DFT results

When B₃Al₃As₂Sb₄ (P3m1) is calculated with r2SCAN+D4 (remark: doubtful: it includes the strain energy of another functional's geometry), the ΔHf is 0.29 eV per atom.

When BaCuO6I (P-31m) is calculated with GGA-PBEsol, the energy relative to the ordered P312 structure is 326.7 meV atom⁻¹.